DFT results

Compound; Space group; Theory; Remark; Result
Zn2Hg2STe3; R3m; SevenNet-l3i5 (machine-learned potential); -; average volume per atom 30.5 A^3/atom
tetragonal Rh2CoAs; I4/mmm, No. 139; SevenNet-l3i5 (machine-learned potential); -; average volume per atom 13.6 A^3/atom
trigonal In5Ga3Se7S; P3m1, No. 156; rev-vdW-DF2; -; CBM effective mass 0.09 mₑ
hexagonal ScNi6Zn; P-6m2, No. 187; rev-vdW-DF2; -; magnetic moment per atom 0.17 Bohr magnetons per atom
hexagonal dicobalt germanide; P63/mmc, No. 194; PBEsol; -; formation energy from the elements -0.17 eV/atom
cubic MoMnOsZn; F-43m, No. 216; PBEsol+SOC; -; "DOS within ~0.2 eV of EF 0.735 states/eV per atom; largest atomic spin magnetic moment 1.040 μB; maximum on-site orbital magnetic moment (absolute value) 0.055 μB"
rhombohedral LiTaSe3; R3c, No. 161; QSGW; -; theoretical lowest direct bandgap 1.362 eV
monoclinic KBrCl6; C2/m, No. 12; r²SCAN; -; theoretical band gap 2.31 eV
monoclinic NaBa2Fe2N3; C2/c, No. 15; PBEsol; -; largest atomic spin magnetic moment 1.802 μB
cubic Rb3CoH6; Fm-3m, No. 225; r²SCAN; -; compression modulus 26 GPa
rhombohedral FeCu2Au; R-3m, No. 166; PBEsol+DMFT; -; "maximum dynamically screened moment of a d shell in the paramagnetic state 2.379 μB; largest instantaneous d-shell moment m_inst 2.651 μB"
Zr4NiPd3Sb4; Fmm2; PET-OMat-S (machine-learned potential); doubtful: it includes the strain energy of another functional's geometry; formation energy from the elements -0.49 eV/atom